When the gas-phase dissociative electron attachment e⁻ + Mo(O)Me → MoMe + O⁻ is calculated with B2GP-PLYP-D3(BJ)//ωB97X-D3(BJ) (remark: not checked against measurements), the thermochemical threshold at 0 K is 4.86 eV.
We ran r2SCAN with HSE06 band edges on a H<sub>i</sub> center in 4H-SiC (remark: a lower state may be missing; the host's gap may be too narrow) and found that its transition level (+/-) above E<sub>v</sub> is 1.82 eV and its transition level (+/-) below E<sub>c</sub> is 1.32 eV.
We ran ωB97X-D3(BJ) on the TS of the silylation WCl<sub>5</sub>(g) + SiH<sub>4</sub>(g) → W(SiH<sub>3</sub>)Cl<sub>4</sub>(g) + HCl(g) (doublet path) and found that its length of the developing hydrogen–chlorine bond is 1.44 angstrom and its Mayer bond order of the forming H-Cl bond is 0.56.
We ran B3LYP-D4/C-PCM on the first transition state in the aqueous oxidation of the Ge-Si bond of Ge(GeH3)2(OH)-SiH3 (a cluster model of SiGe) by peracetic acid (3 further explicit waters, etchant at 1 mol/L, multistep oxidation; at this point: Si-O forms) (remark: the vibrations don't confirm a saddle) and found that its Ge–Si_LG distance (LG: leaving group) is 2.395 angstrom and its magnitude of the imaginary wavenumber is 26 cm⁻¹.
When a freestanding NW (wire axis ∥ [100], D = 0.62 nm) of W in Im-3m, cubic (6 atoms per repeat) is calculated with r²SCAN, the broken-bond fraction of the ideal bulk-truncated structure (bulk bonds ≤ 3.3 Å) is 43 % and the fraction of undercoordinated atoms in the ideal bulk-cut structure is 100 %.
We ran r2SCAN+rVV10 on the etch step *AsH + HBr(g) → Br (on 2 Ga) + *AsH-H (HBr splitting its H-Br bond) on GaAs(100)-(2×2), ending in As dimers with one H each (1.28 nm² cell) and found that its ZPE correction to E<sub>a</sub> (from the adsorbed state) is -0.06 eV, its zero-point correction to the apparent activation barrier, measured from the separated reactants is -0.03 eV, its ZPE correction to E<sub>ads</sub> before reaction is 0.03 eV and its ΔE<sub>ZPE</sub> for the reaction, from isolated reactants to product is 0.05 eV.
When Cu interstitial migration in Ti<sub>2</sub>N in P4<sub>2</sub>/mnm, tetragonal is calculated with r²SCAN, the local magnetic moment on Cu in the most stable configuration is 0.0 μ_B, the defect relaxation volume in the ground state is 10.1 Å^3, the d<sub>min</sub>(Cu-Ti) in the lowest-energy configuration is 2.25 angstrom and the d<sub>min</sub>(Cu-N) in the lowest-energy configuration is 2.64 angstrom.
When MoNF<sub>3</sub>* → MoF<sub>3</sub>* + N* on the Mo/N-terminated β-Mo<sub>2</sub>N(001) surface is calculated with harmonic transition-state theory on rev-vdW-DF2 (remark: this method missed its lab check on barriers), the log10 of the rate constant of the forward reaction in s⁻¹ at 200 °C is -6.7, the log10 of the rate constant of the forward reaction in s⁻¹ at 300 °C is -3.1, the log10 of the rate constant of the forward reaction in s⁻¹ at 400 °C is -0.6 and the log10 of the reverse rate constant in s⁻¹ at 300 °C, per site at unit coverages is 0.2.
We ran LDA on an α-In2Se3-type monolayer of In2S3 (at +1% biaxial strain, uniform polarization reversal at fixed lattice) (remark: not checked against measurements; rough) and found that its barrier out of a deeper well on the path is 56 meV per 5-atom cell.
When the gas-phase reaction RhCp(CO)(SMe2) → RhCp(CO) + Me2S is calculated with PBE0-D3(BJ) (remark: not checked against measurements; a ground state's spin is unsure), the bond dissociation enthalpy, ΔH_298 is 176.0 kJ mol⁻¹ and the reaction entropy at 298 K and 1 bar is 179 J/(mol K).
When the gas-phase reaction Al(CH3)Br2 → Al(CH3)Br + Br is calculated with RPBE//PBE0-D3(BJ) (remark: not checked against measurements), the ΔH_298K of reaction is 382.8 kJ mol⁻¹.
We ran r2SCAN on HSE06 geometries on a H<sub>i</sub> center in baddeleyite (ZrO<sub>2</sub>) (charge 0, spin 1/2, about C1 symmetry, nucleus: Zr with 7 O at 2.05 to 2.30 Å, 5.71 Å from the atom with the most spin) (remark: not checked against measurements; this charge is never the stable one) and found that its e²qQ/h (⁹¹Zr) is -24.9 MHz.